Within PET-OMat-S (machine-learned potential), SSeTl2 (Ima2, No. 46) is found to have a formation energy of -0.25 eV/atom.
Within GGA-PBEsol, the indium gallium phosphide InGa2P3 (I-4m2, No. 119) is found to have a formation energy of -0.32 eV/atom.
VCr2Ta3C6 (P3) was studied in PET-OMat-S (machine-learned potential), where its formation energy equals 0.04 eV/atom.
PtNiSi2 (Pmc21) was studied in PBE+rVV10L (remark: doubtful: it includes the strain energy of another functional's geometry), where its formation energy equals -0.60 eV/atom.